1. substitutional B on the Si site near the Si(001) surface covered with Si3N4, 3.8 Å into the Si from interface 1: TASK (remark: one site in one model; shallow levels aren't counted) thermodynamically stable charge state across the entire band gap of Si -1 e
2. interstitial O near the interfaces of HfO2 on an interfacial SiO2 layer on Si(001), 0.9 Å into the amorphous HfO2 from interface 2, the first interface of SiO2 with HfO2, bonded to 1 Hf + 1 O + 1 Si at charge 0, bonded to 1 Hf + 2 Si at charge -2: TASK (remark: one site in one model; shallow levels aren't counted; includes a wider rearrangement of the stack; the defect moves or rebonds away from this site; its depth differs with its charge) thermodynamically stable charge state across the entire band gap of Si -2 e